Simulation summary

## Pd5Zn [P-62m]
r2SCAN results
V/N: 14.7 Å³/atom